{"compound": "vacancy-ordered double perovskite Cs2PtBr6", "system": "(110) facet, film thickness 3.8 Å", "method": "r2SCAN+D3(BJ)-ATM", "CBM depth below vacuum [eV]": 4.43}
{"compound": "trigonal GaAl2Sb3", "space_group": "P3m1, #156", "system": "(11-20) facet, film thickness 8.7 Å", "method": "LDA", "CBM depth below vacuum [eV]": 4.25}